First-principles data

r2SCAN+D3(BJ) run on GeSiC (space group I-4m2, #119), (1 0 0) facet, 10.0 Å film (remark: doubtful) finished: work function = 4.57 eV
DFT (PBEsol) run on Th2Pd2In (space group P4/mbm, #127), (1 0 0) facet, 7.8 Å film finished: electronic density of states near the Fermi level (within about 0.2 eV) = 0.830 states/eV per atom
r2SCAN meta-GGA run on Au2AgAlTe4 (space group I-42m, #121), manganese replacing gold, 1 in 8 finished: unit-cell parameter a = 6.236 Å, c lattice constant = 12.51 Å, average distance from the dopant site to its 4 nearest neighbors = 2.711 Å, per-atom volume change ΔV/V0 = 0.271 %
HSE06 hybrid DFT run on PdAu12Ag3 (space group P4/mmm), neutral Ag vacancy (site 1 of 2), 32-atom cell, from the pure elements (remark: doubtful: it includes the strain energy of another functional's geometry) finished: formation energy = 0.72 eV